{"compound": "Tm3Cu4Si4 (017) surface", "space_group": "Immm, orthorhombic", "method": "r²SCAN", "remark": "on (017), nearest to Cu", "energy of NH3's fragments side by side in r2SCAN [eV]": -2.32}